With PBEsol, we obtain for the neutral antimony vacancy in ordered ScAs0.5Sb0.5 (P6_3/mmc) (32-atom cell, from the pure elements) a formation energy of 2.84 eV.
Calculations on the neutral nitrogen vacancy (next to 4 Ti and 2 Zr) in ordered Hf0.25Zr0.75TiN (Pm) (24-atom cell, from the pure elements) with PBEsol yield a formation energy of 4.60 eV.